Task: estimate the r2SCAN meta-GGA result for a Ga atom (bonded to 4 O; 3.57 Å from the defect) at interstitial H (charge -1; as H on metal; nearest metals Ga at 1.5 Å, Ga at 2.5 Å, Ga at 3.0 Å, Ga at 3.1 Å and Ga at 3.3 Å) in amorphous In-Ga oxide (In:Ga = 1:2) (remark: not checked against measurements; a learned potential made the glass; usually not the lowest form at this charge; without the cell's charged background, about 0.2 eV higher per unit of positive charge; with the core hole its sign may differ).
Answer: initial-state Ga 1s binding-energy shift (relative to its element's mean in the defect-free film) -0.23 eV and initial-state Ga 1s binding-energy shift (relative to the same atom without the defect) -0.32 eV

Q: What does r2SCAN meta-GGA give for a Ga atom (bonded to 5 O; 3.74 Å from the defect) at an O vacancy with one H 2.1 Å away (charge -1; as H on metal; the missing O was bonded to 1 In and 2 Ga; the metals nearest to the vacant site are Ga at 1.6 Å, Ga at 1.6 Å, In at 2.3 Å, Ga at 3.5 Å and Ga at 3.8 Å) in amorphous indium gallium zinc oxide with an atomic ratio of In:Ga:Zn = 2:3:1 (remark: not checked against measurements; a learned potential made the glass; metals trap two of the electrons, and in HSE06 such forms are almost never as stable as charge +1; without the cell's charged background, about 0.2 eV higher per unit of positive charge; with the core hole its sign may differ)?
A: The initial-state Ga 1s binding-energy shift (relative to its element's mean in the defect-free film) is -0.48 eV and the initial-state Ga 1s binding-energy shift (relative to the same atom without the defect) is -0.02 eV.